Simulation summary

bare Co(0001), ordered monolayer of the alcohol C18H38O (R-OH → RO* + ½ H2, R = octadecyl), 5.44 molecules per nm², 2 per cell by BEEF-vdW on rev-vdW-DF2 geometries (remark: not checked against measurements) => energy change per molecule on reaction of the gas with the uncoated surface (negative if energy is released) -1.40 eV, substrate workfunction (WF) before SAM deposition 5.14 eV
clean β-Ga2O3(010) surface, surface Ga atom (bonded to 3 O, and to O of the adsorbate; level with the adsorbate-free surface's top heavy atom) beside reacted AlMe2(OiPr) (split into C4H10AlO (on Ga and O) and CH3 (on Ga)), coverage 0.73 per nm² by PBEsol ΔSCF on r2SCAN+rVV10 geometries (remark: its lab check passed, but had no case like this; the surface is metastable, as it has a lower form; other products may be lower) => Ga 2p3/2 binding energy shift relative to the substrate peak 0.40 eV
V_C near the SiO2/4H-SiC(1-100) interface, 1.2 Å into the 4H-SiC from interface 2, at a site bonded to 4 Si by HISS (remark: one site in one model; the same calculation in HSE06 missed its lab check) => effective electron correlation energy, U_eff, of the defect in charge state 0 1.66 eV
a-In–Ga–Zn–O with cation ratio In:Ga:Zn = 4:1:1, nearest metal to an H on metal at interstitial H (charge -1) by HSE06 ΔSCF on r2SCAN geometries (remark: not checked against measurements; a learned potential made the glass; some sites aren't minima in HSE06; some sites include a lasting rearrangement of the glass; most sites probably have a lower form) => 1σ width of the In 3d core-level shift (CLS) distribution for the 15 sites where that species is In 0.19 eV
bare, unpassivated (1-102) surface of the α polymorph of Al2O3, surface Al atom (bonded to 5 O, and to O of the adsorbate; 0.2 Å below the adsorbate-free surface's top heavy atom; Al-O 1.78 to 2.03 Å, Al-adsorbate O 1.81 Å) beside reacted acetylacetone (enol) (split into C5H7O2 (on Al) and H (on O)), coverage 0.82 per nm² by HSE06 ΔSCF on r2SCAN+rVV10 geometries (remark: its calibration, in a metal, may not carry over; other products may be lower) => Al 2p3/2 BE (vs. E_vac of the adsorbate-free surface, one-point calibration to experiment) 79.40 eV
oxygen vacancy near the a-La2O3/a-HfO2 interface, 4.3 Å into the amorphous HfO2 from interface 1, at a site bonded to 3 Hf by HISS (remark: one site in one model; a nearby site is lower; a lower state of another sort isn't counted; includes a wider rearrangement of the stack; a lower structure may be missing; the same calculation in HSE06 missed its lab check) => effective electron correlation energy, U_eff, of the defect in charge state +1 0.65 eV
amorphous In-Ga-Zn oxide (In:Ga:Zn = 1:1:2), O atom (bonded to 2 Ga and 2 Zn at 1.91 to 2.05 Å), defect-free, quenched sample 7 by HSE06 on r2SCAN geometries (remark: such values missed their lab check; a learned potential made the glass) => oxygen-17 quadrupolar coupling C_Q -1.20 MHz
Pd-site Ag in amorphous Pd80Si20, mean over sites by r²SCAN (remark: not checked against measurements; a learned potential made the glass) => substitution energy relative to bulk Ag and bulk Pd 0.58 eV
zinc-blende InP (space group F-43m), W on In's site, neutral, 1 unpaired electron, 1e20 defects/cm³, 300 K, relaxation-time approximation by r2SCAN + T-matrix and Boltzmann transport (remark: this method missed its lab check; leaves out scattering by the defect's spin or reorientation; sensitive to a small gap between the defect's levels) => frequency below which phonons contribute 50% of κL 1.2 THz, MFP below which phonons contribute 50% of the lattice thermal conductivity 510 nm
ZnO (space group P6_3mc), wurtzite structure, in tension along [10-11], other stresses relaxed by r²SCAN => d_min(Zn–O) at peak stress (neighbor pairs of the unstrained lattice) 1.96 Å, longest Zn-O distance at maximum stress among pairs that are neighbours in the undeformed lattice 2.13 Å
amorphous oxide of In and Ga in the atomic ratio 2:1, In atom (neighbours O at 2.14, 2.15, 2.15, 2.32 and 2.55 Å; H at 1.74 Å; nearest metal Ga at 3.24 Å; 1.74 Å from the defect) at interstitial H (charge -1; as H on metal; nearest metals In at 1.7 Å, In at 2.7 Å, In at 2.9 Å, In at 3.3 Å and In at 3.4 Å) by r²SCAN (remark: not checked against measurements; a learned potential made the glass; usually not the lowest form at this charge; includes a lasting rearrangement of the glass; without the cell's charged background, about 0.2 eV higher per unit of positive charge; with the core hole its sign may differ) => initial-state contribution to the In 1s binding energy shift from the average over In atoms in the defect-free film -0.10 eV, In 1s binding energy shift without final-state effects, relative to the same atom in the absence of the defect -0.69 eV
a-In–Ga–Zn–O with cation ratio In:Ga:Zn = 3:1:1, In atom (bonded to 6 O; 2.57 Å from the defect) at interstitial H (charge -1; as a hydroxyl; nearest metals Zn at 2.5 Å, In at 2.6 Å, In at 2.6 Å, Ga at 2.6 Å and In at 2.9 Å) by HSE06 on r2SCAN geometries (remark: such values missed their lab check, which had only other elements; a learned potential made the glass; metals trap two of the electrons, and in HSE06 such forms are almost never as stable as charge +1; includes a lasting rearrangement of the glass) => ¹¹⁵In C_Q 148 MHz
3C-SiC (space group F-43m), B on C's site next to B on C's site, 3C polytype, charge +1, spin 1/2, about Cs symmetry, nucleus: Si with 3 C at 1.88 to 1.89 Å and 1 B at 1.94 Å, 1.94 Å from the atom with the most spin, mean of 2 alike by r2SCAN on HSE06 geometries (remark: probably depends on the cell's size) => N↑ − N↓ in the atom's Voronoi cell 0.001 electrons
C-type Y2O3, substitutional chlorine impurity at the oxygen site (ClO), charge -1, spin 1, about C1 symmetry, nucleus: Cl with 4 Y at 2.54 to 2.75 Å and 2 O at 2.90 Å, part of the defect, 2.66 Å from the atom with the most spin by PBEsol on HSE06 geometries => ³⁵Cl quadrupole coupling constant -4.91 MHz, N↑ − N↓ in the atom's Voronoi cell 0.016 electrons
H2O2 + Si(OH)(NHSiH3)3 → SiH3(NH2) + Si(OH)(OOH)(NHSiH3)2 (in water), undissociated molecules at 1 mol/L in pure water, no explicit solvent by ωB97M-V/C-PCM//B3LYP-D4 (remark: checked against only a few measurements) => ΔrG(25 °C) -21.4 kJ/mol
wurtzite Al0.75Sc0.25N with Mg on 8.33% of the cation sites and Ti on 8.33% of the cation sites, stress-free, one quasi-random Al28Sc12Ti4Mg4N48 cell, uniform polarization reversal through the layered hexagonal structure by r2SCAN+rVV10 => mean anion displacement between the two polarization states, relative to the cations 1.024 Å, path-averaged effective charge of an anion -3.05 e
bare Ge(100)-p(2×2), buckled-dimer reconstruction, reaction TiCl3* → TiCl2* + Cl* (further dissociation; following TiCl4 → TiCl3* + Cl*; the grafted Ti is bonded to two Ge of the surface), 1.28 nm² cell by RPBE//r2SCAN+rVV10 (remark: not checked against measurements; a spin crossing wasn't calculated) => forward reaction barrier, Ea,fwd 1.67 eV
the reaction CH2CHCHCH2* → CH2CHCHCH* + H* on Ir(100) by rev-vdW-DF2 (remark: not checked against measurements) => ΔE_rxn (species adsorbed separately) -0.30 eV
aqueous conversion of [HfF4(H2O)4] (dodecahedral, singlet) to [HfF4(H2O)2] (octahedral, singlet), balanced by liquid water by ωB97M-V/SMD//B3LYP-D4 with no outer waters (remark: not checked against measurements) => standard Gibbs energy change at 25 °C -26.5 kJ/mol
amorphous InGaZnO4 with a surface OH density of 6.9 nm⁻², band of the bend of OH bonded to Ga (one mode per cell) at the reacting site after the step O-SiH2(NHtBu)* + H2O → O-SiH2(OH)* + tBuNH2 (earlier: SiH2(NHtBu)2 binds at O-H and loses NHtBu as tBuNH2), 1.2 nm² cell by r2SCAN+rVV10 (remark: such values missed their lab check in r2SCAN+rVV10; one small patch, and a learned potential made the glass; the product may have lower forms) => harmonic frequency ω 851 cm⁻¹
diffusion of the pair of substitutional Si and a vacancy on Al sites along the (211) twin boundary in θ-CuAl2 by r²SCAN (remark: not checked against measurements) => segregation energy of the defect from the CuAl2 lattice interior (negative = trapped at the boundary) -0.61 eV
HfZrO4 (space group Pc), Ti on Hf's site next to Y on Hf's site, polar orthorhombic phase, Hf and Zr in alternate (001) planes, charge 0, spin 1/2, about C1 symmetry, nucleus: Zr with 7 O at 2.03 to 2.25 Å, 3.18 Å from the atom with the most spin by HSE06 (remark: hardly checked against measurements for such a metal; a lower, rearranged state exists; the isotropic part is numerically unsure by about 3 MHz; the isotropic part lacks core polarization) => smallest-magnitude principal value of the ⁹¹Zr hyperfine tensor 2.48 MHz, ⁹¹Zr principal hyperfine coupling constant of intermediate magnitude 3.26 MHz, zirconium-91 principal hyperfine coupling (largest in magnitude) 3.54 MHz
the gas-phase protolysis WO(NH2)3Cl + NH3 → WO(NH2)4 + HCl by transition-state theory with Eckart tunneling on CCSD(T)//ωB97X-D3(BJ) (remark: the same calculation in ωB97M-V missed its lab check on rates; its basis overbinds saddles with such heavy atoms, so the barrier is probably too low) => common logarithm of the high-pressure limiting rate coefficient in cm³ molecule⁻¹ s⁻¹ at 100 °C -23.6, common logarithm of the high-pressure limiting rate coefficient in cm³ molecule⁻¹ s⁻¹ at 200 °C -21.2, common logarithm of the high-pressure limiting rate coefficient in cm³ molecule⁻¹ s⁻¹ at 300 °C -19.7, common logarithm of the high-pressure limiting rate coefficient in cm³ molecule⁻¹ s⁻¹ at 400 °C -18.7
near-interfacial V_O (H added) in GeO2/Ge(001), 0.4 Å into the amorphous GeO2 from interface 1 by HSE06 (remark: one site in one model; the passivant doesn't stay bonded at the defect; not checked against measurements) => detachment energy of hydrogen as a free atom, with the charge state staying at +2 1.84 eV, detachment energy of hydrogen as a free atom, with the charge state staying at 0 2.15 eV, detachment energy of hydrogen as a free atom, with the charge state staying at -1 3.02 eV, hydrogen binding energy referenced to the free atom for a Fermi level in the middle of the germanium band gap (positive when bound) 2.35 eV, H detachment energy to a free atom (electron chemical potential at the Ge conduction band bottom, positive if bound) 2.68 eV
short-circuited W(110)/Pca2_1-ZrO2(001)/W(110) heterostructure, 8 cation planes thick, bcc W strained to fit the film, abrupt single-domain model, polarization counted from cubic fluorite, with 1/2 F added for each outermost cation at its top interface, at the bottom electrode by PBEsol with a finer k-mesh on r2SCAN+rVV10 geometries (remark: the same calculation in r2SCAN+rVV10 missed its lab check; includes any change in the interface's bonding) => electron barrier with polarization pointing away from the electrode minus that with it pointing toward the electrode -0.31 eV
MoC (space group P-6m2), vacancy-assisted iron migration, on C's site, paired with a vacancy of C by optB86b-vdW on r2SCAN geometries (remark: not checked against measurements; a lower path may be missing; activation energies built on it missed their lab check) => migration barrier within the (001) plane 2.57 eV, upper-bound activation energy for migration in three dimensions 4.43 eV, maximum saddle-point energy of the dopant-moving jumps, with the lowest dopant–vacancy pair as zero 2.49 eV
gaseous AsH2(CF3), name: (trifluoromethyl)arsine by G0W0@ωB97X-D3(BJ)//ωB97X-D3(BJ) => EB of occupied level 7 (numbered from the HOMO, degenerate levels grouped) 18.5 eV
solid La(C13H28N3)(C5H5)2 (C13H28N3 has SMILES CC(C)N=C([N-]C(C)C)N(C(C)C)C(C)C), molecular crystal, space group P21/c, 4 formula units per primitive cell, hypothetical packing copied from the Y analogue by rev-vdW-DF2 => ⟨La–N⟩ 2.473 Å, ⟨La–C⟩ 2.836 Å, minimum intermolecular C–H distance 2.61 Å, shortest intermolecular hydrogen–hydrogen contact distance 2.28 Å, shortest intermolecular carbon–carbon contact distance 3.58 Å, minimum intermolecular La–C distance 4.36 Å
unfunctionalized RuAl(110), ordered monolayer of the amine C8H19N (R-NH2 → RNH2*, R = octyl), 3.99 molecules per nm², 1 per cell by rev-vdW-DF2 (remark: this kind of calculation missed its lab check; r2SCAN+rVV10's magnetism here may be an artefact; such changes were mostly too negative) => Φ_coated − Φ_uncoated -2.61 eV
unfunctionalized MgO(100), ordered monolayer of the carboxylic acid C7H6O2 (R-COOH → RCOO* + H*, R = phenyl, H* on a surface anion), 3.25 molecules per nm², 2 per cell by r2SCAN+rVV10 on rev-vdW-DF2 geometries (remark: not checked against measurements) => energy change per molecule on reaction of the gas with the uncoated surface (negative if energy is released) -1.95 eV
amorphous In-Ga-Zn oxide (In:Ga:Zn = 5:1:6), O atom (neighbours Ga at 1.89 Å (which has 4 O), Zn at 1.96 Å (4 O), In at 2.24 Å (5 O), Zn at 2.27 Å (5 O)), defect-free, quenched sample 6, 1 eV broadening, energy scale calibrated to ZnO's measured peak by r2SCAN with a full core hole (remark: such values missed their lab check; a learned potential made the glass) => O K-edge onset energy (σ = 0.25 Mb) 532.29 eV, intensity-weighted mean energy of the O K-edge absorption (528–548 eV) 538.32 eV, position of the only O K-edge absorption peak 535.0 eV
gas-phase protolysis MoCp2Cl2 + HI → MoCp2ClI + HCl by transition-state theory with Eckart tunneling on ωB97M-V//ωB97X-D3(BJ) (remark: this method missed its lab check on rates; spin-contaminated) => common logarithm of the high-pressure limiting rate coefficient in cm³ molecule⁻¹ s⁻¹ at 100 °C -23.7, common logarithm of the high-pressure limiting rate coefficient in cm³ molecule⁻¹ s⁻¹ at 200 °C -21.6, common logarithm of the high-pressure limiting rate coefficient in cm³ molecule⁻¹ s⁻¹ at 300 °C -20.2, common logarithm of the high-pressure limiting rate coefficient in cm³ molecule⁻¹ s⁻¹ at 400 °C -19.3